Simulation summary

At the r²SCAN level, NaTcF6 in R-3 shows a Curie temperature of 5.6 K, a mean field temperature of 7.4 K, a Curie Weiss temperature of 7.4 K, a magnon bandwidth of 3.2 meV, a spin wave stiffness of 8.8 meV Å² and an exchange stiffness of 0.06 pJ/m.
At the r2SCAN + spin-orbit coupling level, triclinic C6H9CdCl2N3S in P-1 shows a valence spin splitting of 0.00 meV, a valence spin splitting coefficient α of 0.00 eV Å, a conduction spin splitting of 0.00 meV and a conduction spin splitting coefficient α of 0.00 eV Å.
According to r²SCAN, hexagonal Zr3Ti3GeSi2 in P-62m has an interband ε2 (0.5 eV) of 48, an interband ε2 (0.75 eV) of 26, an interband ε2 (1 eV) of 27, an interband ε2 (1.25 eV) of 36, an interband ε2 (1.5 eV) of 37 and an interband ε2 (2 eV) of 16.
According to r²SCAN, orthorhombic VNiAs2 in Pnma has a colour CIELAB (L*) of 76, a colour CIELAB (a*) of 1, a colour CIELAB (b*) of 2 and a colour CIELAB (C*) of 2.
At the r²SCAN level, Mg2V2O7 in C2/c shows a mean Bader charge (Mg) of 1.77 e, a mean Bader charge (V) of 2.31 e and a mean Bader charge (O) of -1.17 e.
At the r2SCAN+rVV10 level, monoclinic C17H12N6O3S2 in C2/c shows a field gradient Vzz (S) of -24.5 ×10²¹ V/m², a field gradient's asymmetry (S) of 0.77, a quadrupole coupling size (S) of 41.1 MHz and a highest NQR line (S) of 22.4 MHz.
At the r2SCAN+rVV10 level, triclinic LaNCl3 in P-1 shows a hole mass (along a) of 13 m_e and a hole mass (at 15° from b) of 15 m_e.
At the r²SCAN level, trigonal InGaF6 in P-31c shows a mean Bader charge (In) of 2.26 e, a mean Bader charge (Ga) of 2.23 e and a mean Bader charge (F) of -0.75 e.
At the r²SCAN level, monoclinic VMnNi4 in C2/m shows an elastic constant (C46) of -46.4 GPa.
At the HSE level, orthorhombic RbH2SI in Pmma shows a calculated least direct gap of 4.80 eV, a calculated band gap with spin-orbit coupling of 4.56 eV and a calculated least direct gap with spin-orbit coupling of 4.56 eV.
According to r2SCAN+rVV10, triclinic C38H18O12S2 in P-1 has an electrons per atom (filled shells, S 3p) of 1.8 and a band centre from the valence band top (filled shells, S 3p) of -6.06 eV.
According to r²SCAN, Nb4CoSi in P4/mcc has a shear modulus of 108 GPa, a Young's modulus of 275 GPa, a Poisson ratio of 0.27, a density of 7.97 g/cm³, a hydrostatic bulk modulus of 200 GPa and a universal anisotropy index of 0.02.